First-principles data

compound, space group, case, theory, remark, result
monoclinic Co2Sc2Si, C2/m, "neutral Sc vacancy (VSc), 35-atom supercell, elemental reference states", HSE06, doubtful: it includes the strain energy of another functional's geometry, defect formation energy 3.08 eV
tetragonal InIr4Se8, I-4m2, "substitutional Ru on the Ir site (RuIr), site fraction 1/8", PBEsol, -, substitution energy 0.11 eV
M-yttrium orthotantalate, C2/c, "substitutional Ru on the Ta site (RuTa), site fraction 1/4", r2SCAN, -, substitution energy 8.05 eV
TaNbW6, Imm2, "(010) surface, 11.2 Å film", HSE06, -, work function 4.84 eV
tetragonal Al3Ni2Ta (110), P4/mmm, 4.0 Å thick, WC, doubtful: it includes the strain energy of another functional's geometry, surface energy 2.10 J/m²
tetragonal Zn4CoHf5, P4/mmm, -, HSE06, -, theoretical band gap 0.00 eV
orthorhombic Cu4AgTi3, Pmm2, "substitutional Ni on the Ag site (NiAg), site fraction 1/4", HSE06, doubtful: it includes the strain energy of another functional's geometry, substitution energy -0.48 eV
SrCuSF, P4/nmm, "(100) surface, 13.6 Å film", HISS, doubtful: it includes the strain energy of another functional's geometry, surface energy 0.69 J/m²
tetragonal Zn3NbZr4, P4/mmm, "substitutional Cr on the Nb site (CrNb), site fraction 1/4", PBEsol, -, density of states within about 0.4 eV of the Fermi level 0.833 states/eV per atom
VW2GeSi5, I4mm, -, optPBE-vdW, -, density of states within about 0.4 eV of the Fermi level 0.265 states/eV per atom
tetragonal Ir3RuSc4, I4/mmm, "neutral Sc vacancy (VSc), 32 atoms/cell", r2SCAN, -, density of states within about 0.4 eV of the Fermi level 0.412 states/eV per atom
tetragonal Hf2Ge, I4/mcm, "substitutional Pd on the Ge site (PdGe), 12.5% Pd doping", r2SCAN, -, lattice constant a 6.604 Å; lattice constant c 5.310 Å; mean distance from the doped site to its 10 nearest neighbours 2.798 Å; change in volume per atom 0.531 %
ErTiSi, P4/nmm, "(100) surface, 4.0 Å film", PET-OMat-S (machine-learned potential), -, surface energy 1.45 J/m²
tetragonal CuZr8 (001), I4/mmm, 6.3 Å thick, HSE06, -, work function 3.65 eV
tetragonal ReCs2FBr5 (100), I4mm, 3.7 Å thick, r2SCAN, not the ground state, net moment 0.33 μB per atom
tetragonal SnNbTiHf (110), P4mm, 7.4 Å thick, r2SCAN, -, density of states within about 0.2 eV of the Fermi level 0.894 states/eV per atom
triclinic In8PCAs6, P1, closely spaced dopants, r²SCAN+D3(BJ)-ATM+SOC, doubtful: it includes the strain energy of another functional's geometry, interaction energy of the pair (negative for attraction) 0.056 eV
cubic TiSr6O8, Fm-3m, "substitutional K on the Sr site (KSr), site fraction 1/12", HSE06, doubtful, net spin moment of the cell 1 μB
trigonal MoSiGe, P3212, -, optB86b-vdW, -, shear modulus (Hill average) 125.9 GPa; Young's modulus (Hill average) 308.4 GPa; highest zone-centre vibration of the computed cell 348.8 cm⁻¹; median energy of the optical transitions 2.264 eV; energy of mixing from MoSi2 and MoGe2 in the P6222 structure 36.00 meV/atom; Poisson's ratio (Hill average) 0.224
Fe2ZnAl, I-4m2, "(100) surface, 5.4 Å film", vdW-DF2, -, work function 4.14 eV
rhombohedral Cu2NiRh (11-20), R-3m, 7.7 Å thick, PBEsol, -, net moment 0.17 μB per atom
monoclinic Ti2HfMg3N6, C2/m, "neutral N self-interstitial (N(i)), 48 atoms/cell", PBEsol, -, net spin moment of the cell 1 μB; largest spin moment on one atom 0.217 μB
triclinic ordered Hg0.5Zn0.5Se0.5Te0.5, P1, "neutral Se vacancy (VSe) (next to 2 Hg and 2 Zn), 32-atom supercell, elemental reference states", r2SCAN, -, defect formation energy 2.16 eV
monoclinic NbTa6N7, Pm, "substitutional W on the Ta site (WTa) (site 2 of 3), site fraction 1/12", r²SCAN+rVV10+SOC, doubtful: it includes the strain energy of another functional's geometry, substitution energy 2.03 eV
monoclinic Hg4Cd2S3Se3, Cm, -, AM05, -, volume 27.5 Å³ per atom
monoclinic Al3Ga3AsSb5, Pm, "neutral Sb vacancy (VSb) (site 5 of 5), 24 atoms/cell", MS-B86bl, -, theoretical gap between filled and empty levels 0.000 eV
monoclinic Ca2GeS4, P21, "neutral S vacancy (VS) (site 1 of 4), 28 atoms/cell", HSE12, -, theoretical widest gap near the Fermi level 3.400 eV; theoretical gap between filled and empty levels 3.400 eV
Heusler AlCo2Nb (110), -, 8.3 Å thick, PBEsol, -, surface energy 2.33 J/m²
orthorhombic In4NAs3, Amm2, "substitutional Ge on the As site (GeAs) (site 1 of 2), site fraction 1/12", HSE06, -, density of states within about 0.4 eV of the Fermi level 0.159 states/eV per atom
tetragonal IrCs3O4, I4/mmm, "substitutional Rh on the Ir site (RhIr), site fraction 1/4", HISS, doubtful, theoretical widest gap near the Fermi level 1.674 eV
hexagonal rubidium magnesium trichloride, P63/mmc, "neutral Mg vacancy (VMg), 40-atom supercell, elemental reference states", r²SCAN+D3(BJ)-ATM, doubtful: it includes the strain energy of another functional's geometry, defect formation energy 8.37 eV
orthorhombic Al3PtTi2, Cmmm, "neutral Al vacancy (VAl) (next to 4 Al, 4 Pt and 4 Ti), 36 atoms/cell", v2-sregTM, -, density of states within about 0.4 eV of the Fermi level 0.657 states/eV per atom